| compound | symmetry | system | functional | bulk modulus B_0 [GPa] |
|---|---|---|---|---|
| InAlSb2 | R3m | on the lattice of GaAlSb2 | PET-OMAD-S (machine-learned potential) | 68 |